OH-terminated α-cristobalite SiO$_{2}$(101) with 4.9 OH nm⁻² as single silanols, reaction O-SiH(NMe2)(OH)* + H2O → O-SiH(OH)2* + HNMe2 (co-reactant's ligand exchange; following O-H* + SiH(NMe2)3 → O-SiH(NMe2)2* + HNMe2 and then O-SiH(NMe2)2* + H2O → O-SiH(NMe2)(OH)* + HNMe2; the grafted Si is bonded to one O of the surface), computational cell spanning 1.63 nm^2
functional: HSE06-D3(BJ)//r2SCAN+rVV10 with a CCSD(T) cluster correction
remark: r2SCAN+rVV10 missed its lab check on barriers; a higher saddle may lie on the way; the path ends above the lowest product, and the step's own rise may be far lower
overall energy barrier including desorption (largest rise from any state to a subsequent one): 0.90 eV

hydroxylated MgO(111), with 13.1 bridging OH per nm², reaction O-H* + O-Mg(OH)* → (O)2Mg* + H2O (condensation; following O-H* + MgCp2 → O-Mg(C5H5)* + CpH and then O-Mg(C5H5)* + H2O → O-Mg(OH)* + CpH; the grafted Mg is bonded to one O and two OH of the surface), 0.91 nm² cell
functional: HSE06-D3(BJ)//r2SCAN+rVV10
remark: not checked against measurements; other bonds change too; the saddle may be that of another motion
overall energy barrier including desorption (largest rise from any state to a subsequent one): 2.38 eV

fluorinated m-HfO$_{2}$(-111) with 18.3 F/nm², ligand transfer F* + SiBr4 → Br* + SiFBr3, which hands Br to a top Hf atom (originally bonded to 5 F and 3 O), in-plane supercell area: 1.31 nm2
functional: r2SCAN+rVV10
remark: this method missed its lab check on barriers; a higher saddle may lie on the way; a lower path may exist; the product has a lower form; the starting site has a lower form; the surface is metastable, as it has a lower form
overall barrier including desorption (largest rise from any state to a later one): 1.57 eV

O out-diffusion at the Ru(0001) surface, O coverage 10.5 atoms/nm² (6 per cell), most weakly bound atom moving from its most stable subsurface site (depth ≤ 2.15 Å) to its most stable surface site, the rest staying adsorbed
functional: BEEF-vdW on rescaled rev-vdW-DF2 geometries
remark: not checked against measurements
energy barrier for the entire pathway, neglecting zero-point vibrational energy: 1.19 eV

LaF$_{3}$(0001), ligand transfer F* + AlCl(CH3)2 → Cl* + AlF(CH3)2, which hands Cl to a top La atom (originally bonded to 9 F; already with 1 Cl in place of as many F), in-plane supercell area: 1.33 nm2
functional: rev-vdW-DF2//r2SCAN+rVV10
remark: r2SCAN+rVV10 missed its lab check on barriers; a higher saddle may lie on the way; a lower path may exist; a more strongly bound state lies off this path; other bonds change too; the ligand ends on another atom; the products lie above the transition state; the saddle covers only part of the step; the saddle may be that of another motion
overall barrier including desorption (largest rise from any state to a later one): 1.25 eV